Simulation summary

compound  symmetry  functional  remark  total energy with respect to the I-42m-ordered phase [meV/atom]
Cu2ZnSiTe4  Aem2  DFT-HSE06  doubtful: it includes the strain energy of another functional's geometry  5.048
Hg2 Mg1 Se4 Zn1  Aem2  DFT-PBEsol  -  2.305
Ag1 Cu1 In2 S4  Ama2  DFT-PBEsol  -  28.76
Mg2AuInS4  Amm2  DFT-HSE06  doubtful: it includes the strain energy of another functional's geometry  58.72
Cd1 Hg3 S4  Pc  DFT (LDA)  doubtful: it includes the strain energy of another functional's geometry  -0.670
Cd2 Hg1 Pb1 Se4  Ama2  DFT-HSE06  -  1.306
Al4 As1 Sb3  Pc  DFT-HSE06  -  4.107
Bi4 Ca1 Cs4 Mg2 Sr1  Ama2  sX-LDA  doubtful: it includes the strain energy of another functional's geometry  1.966
Cu2 Ge1 Te4 Zn1  Aem2  DFT-HSE06  doubtful: it includes the strain energy of another functional's geometry  3.383
In4 Sb2 Se1 Sn1  C2  PET-OMAD-S (machine-learned potential)  -  4.253
Cd1 Hg2 Mg1 Se4  Pmm2  DFT-HSE06  -  -0.121
In4PAsSb2  Ama2  SCAN  doubtful: it includes the strain energy of another functional's geometry  -0.067
Cu1 Ga1 Se4 Zn2  Pmm2  WC  doubtful: it includes the strain energy of another functional's geometry  35.13
Zn2CrS4  Ama2  BEEF-vdW  doubtful: it includes the strain energy of another functional's geometry  122.3
Ag1 Al1 Cd2 S4  C2  HSEsol  doubtful: it includes the strain energy of another functional's geometry  8.604
Hf1 Mg1 Te4 Tl2  P4₂/mcm  DFT (LDA)  doubtful: it includes the strain energy of another functional's geometry  69.62
Cu2GaMnSe4  Aem2  SOGGA11  not the ground state; doubtful: it includes the strain energy of another functional's geometry  6.264
Cu2 Ge1 Mg1 Te4  Pmm2  PET-OMat-S (machine-learned potential)  -  17.80
Ag3 Bi1 Se4  Pc  SOGGA  doubtful: it includes the strain energy of another functional's geometry  21.99
Cu2CdHfSe4  Aem2  SG4  doubtful: it includes the strain energy of another functional's geometry  67.29
Cu₂ZnGeS₄ (copper zinc germanium sulfide)  Ama2  r²SCAN+D3(BJ)  doubtful: it includes the strain energy of another functional's geometry  3.721
Be2 Cu1 Sc1 Te4  C2  SevenNet-0+D3(BJ) (machine-learned potential)  doubtful: it relaxed to a cell whose proportions differ from the given one's by over 8%  -10.74
Rb2ZnGeSe4  P42/mcm  DFT-r2SCAN  -  139.3
Al1 Na1 Se4 Zn2  Ama2  r²SCANh  doubtful: it includes the strain energy of another functional's geometry  59.85
CuCd2ScTe4  C2  DFT-r2SCAN  -  -2.047
Bi1 Cu2 Sc1 Se4  Pmm2  DFT (LDA)  doubtful: it includes the strain energy of another functional's geometry  2.402
Mg2CuScS4  Pmm2  PET-OMAD-S (machine-learned potential)  -  40.02
Cd3 Mg1 Te4  Amm2  rev-vdW-DF2  doubtful: it includes the strain energy of another functional's geometry  -0.128
Cu2CdSnTe4  I-4  PET-OMAD-S (machine-learned potential)  -  3.450
Hg2SeTe  I212121  M06-SX  doubtful: it includes the strain energy of another functional's geometry  -1.898
Bi4 Hf1 Pt4 Zr2  Ama2  DFT-HSE06  doubtful: it includes the strain energy of another functional's geometry  3.247
Ag3 Al1 S4  Pc  r²SCAN-L  doubtful: it includes the strain energy of another functional's geometry  11.17